Simulation summary

With transition-state theory on optB88-vdW//r2SCAN+rVV10, we obtain for the reaction Ru(C6H6)(chd) → Ru(chd)* + C6H6* (Ru(C6H6)(chd) = (benzene)(1,3-cyclohexadiene)ruthenium) at a full inhibitor layer of aniline (bound by aniline → C6H6N* + ½ H2; 4.5 per nm²) on bare TiN(100) (1.78 nm² cell, gas at 10 Pa) (remark: not checked against measurements; a structure isn't fully relaxed; from a constrained structure, not a true saddle; with estimated vibrations) a log10 of the rate constant from the adsorbed state in s⁻¹ at 250 °C of -50.4.
With DFT-HSE06, we obtain for V_O in a-In-Zn-O (In:Zn = 5:1) (174-atom model no. 5) (remark: a learned potential made the glass; not checked against measurements; the RPA puts such levels lower in energy; corrected for the glass's own relaxation; the neutral vacancy may ionise in a larger cell) an E_CBM − ε(+2/0), each charge state in its own ground-state site of -0.59 eV.
Calculations on a surface Zn atom (bonded to 3 O, and to Cl of the adsorbate; 0.1 Å below the adsorbate-free surface's top heavy atom) beside the adsorbed product of the step MoO2Cl2 → MoO2Cl* + Cl* on unfunctionalized (10-10) face of ZnO in the wurtzite structure (adsorbate coverage of 0.75 per nm²) with r2SCAN on r2SCAN+rVV10 geometries (remark: the product may have lower forms) yield a Zn Bader charge (ground state) of 1.24 e and a net Bader charge of the core-ionized zinc atom, core-hole charge included of 1.82 e.
Calculations on an O atom (bonded to 1 In, 1 Ga and 2 Zn; 3.11 Å from the defect) at an O vacancy holding one H (charge +1; as H on metal; the missing O was bonded to 1 In, 1 Ga and 2 Zn; nearest metals Ga at 1.9 Å, Zn at 2.1 Å, Zn at 2.5 Å, In at 2.6 Å and Ga at 3.5 Å) in amorphous InGaZnO4 (cooled at 3 K/ps) with DFT-r2SCAN (remark: such values missed their lab check; a learned potential made the glass) yield a ¹⁷O quadrupolar coupling constant C_Q of 2.33 MHz and a quadrupole asymmetry parameter η of 0.65.
With CCSD(T)//ωB97X-D3(BJ), we obtain for the gas-phase ion-pair dissociation e⁻ + InH2I → InH2⁺ + I⁻ + e⁻ (remark: not checked against measurements) a thermodynamic energy threshold E_thr at 0 K of 6.77 eV.
Calculations on ruthenium monosilicide(111) surface in Pm-3m (outer planes as cut: Ru/Si/Ru/Si at depths of 0.0/0.8/1.7/2.5 Å) with rev-vdW-DF2 (remark: not checked against measurements) yield a work function φ of 4.73 eV.
Calculations on H interstitial in 3:1:2 (In:Ga:Zn) amorphous In-Ga-Zn oxide (sample-averaged) with DFT-HSE06 (remark: a learned potential made the glass; the activation energy is too high, to judge by measurements) yield an activation energy for long-range migration out of the deepest trap site, charge +1 of 1.29 eV.
With scalar-relativistic PBE0, we obtain for an isolated pair of neutral Na and S atoms (lowest electronic state found, head-on collision, by centre-of-mass energy) (remark: not checked against measurements) a distance of closest approach r_0 at E = 1000 eV of 0.3725 angstrom and a distance of closest approach r_0 at E = 3000 eV of 0.2285 angstrom.
Calculations on the H–H complex (H_i–H_i) in 4H-silicon carbide in P6_3mc (4H polytype, charge 0, atom: C with 4 Si at 1.87 to 1.92 Å, 2.0 Å from the defect) with DFT-r2SCAN yield a net Bader charge on C in the ground state of -2.69 e and a Δq_Bader(C) relative to the pristine bulk of 0.04 e.
With harmonic transition-state theory on RPBE//rev-vdW-DF2, we obtain for H2_ad → 2 H_ad on W(110) a log10(k_1/s⁻¹), forward step, T = 200 °C of 13.0, a log10(k_1/s⁻¹), forward step, T = 300 °C of 13.0, a log10(k_1/s⁻¹), forward step, T = 400 °C of 13.0, a log10 k_b (s⁻¹ per site, unit coverages) at 300 °C of 4.7 and a log10 of the reaction probability per gas-surface collision at 300 °C of -0.1.
Calculations on Mn at the Σ7 (321)[-111] symmetric tilt grain boundary in fcc Cu (one solute atom per 0.96 nm²) with RPBE (remark: only its sign in r2SCAN was checked against measurements) yield a Rice-Wang change in work of separation per solute atom, solute at its most stable site on either fracture surface (negative if embrittling) of 0.39 eV.
Calculations on epsilon-Cu3Sn in Pmmn (in the setting with a < b) with RPBE (remark: not checked against measurements) yield a ρλ along the a axis at constant λ of 10.0 ×10⁻¹⁶ Ω m², a ρλ along the b axis at constant λ of 10.3 ×10⁻¹⁶ Ω m², a resistivity–mean free path product for transport along c, constant-λ approximation of 11.0 ×10⁻¹⁶ Ω m² and a ρλ averaged over directions at constant λ of 10.4 ×10⁻¹⁶ Ω m².
Calculations on an ordered monolayer of the phosphonic acid C6H7O3P (R-PO(OH)2 → RPO3H* + ½ H2, R = phenyl) on bare Ta(110) surface (4.35 molecules/nm², 2 per cell) with optB88-vdW on rev-vdW-DF2 geometries (remark: not checked against measurements; noisy by about 0.05 eV) yield a substrate work function before coating of 4.99 eV.
Calculations on Ti(cyclo[CCHCHCHCH])Cl3 adsorbed on Si-terminated C54-TiSi2(111) with rev-vdW-DF2 yield a net adsorbate charge (Bader partitioning of the electron density) of -0.95 e, a work function shift on adsorption at 1 adsorbate per 1.36 nm² of -0.08 eV and a highest harmonic vibrational frequency of the adsorbate of 3150 cm⁻¹.
With scalar-relativistic r2SCAN, we obtain for a pair of neutral Co and As atoms in vacuum (lowest electronic state obtained, classical binary collision, repulsive part of the potential only, cobalt on arsenic at rest, incident energy in the lab frame) (remark: not checked against measurements) a nuclear stopping cross section at 179 eV of 315 eV Å², a nuclear stopping cross section at 536 eV of 604 eV Å², a nuclear stopping cross section at 1787 eV of 1080 eV Å² and a nuclear stopping cross section at 5360 eV of 1630 eV Å².
With B2GP-PLYP-D3(BJ)//ωB97X-D3(BJ), we obtain for NbCl5(NH3) → NbCl4(NH3) + Cl (gas phase) (remark: not checked against measurements) a ΔE_diss(0 K) of 3.09 eV.